formula	space group	method	remark	calculated VBM–CBM gap [eV]
gamma-Ca2SiO4	-	HSE06 hybrid DFT	-	5.9
Tl2BaPtO4	I-4m2	optB88-vdW	doubtful: a missing or small moment may come from starting with too little spin, or none	0.0